First-principles data

With rVV10, we obtain for orthorhombic W3MoSe4Te4 (Pmm2) a formation energy from the elements of -0.2 eV atom⁻¹. With rSCAN, we obtain for tetragonal MgRh2Si (P4/mmm) a volume of 14 A^3/atom. Calculations on orthorhombic AcAg2BSe4 (I222) with r²SCAN yield a theoretical density of 6.932 g/cm^3, a mean nearest-neighbor separation of 2.352 Å, an a-axis length of 6.872 Å, a unit-cell edge length b of 6.948 Å, a c of 7.721 Å and a ⟨dNN⟩ for Se of 2.074 Å. Calculations on monoclinic Sr4ZnCdBi4 (Cm) with SOGGA11 yield a formation energy from the elements of -0.8 eV atom⁻¹. Calculations on monoclinic LuSc3C2F4 (Cm) with WC yield a calculated bandgap energy of 0.9 eV. With HSE06+D3, we obtain for GeH3Cl (Cmc21) (at 4 GPa) a calculated direct gap Eg,dir of 6.044 eV. Calculations on LaZnAl2Si (Fmm2) with vdW-DF2 yield a volume of 21 A^3/atom. With PBEsol, we obtain for tetragonal FePb2 (P42/mnm) (remark: not the ground state; without LO-TO splitting) a highest Γ-point phonon frequency of 248 cm^-1.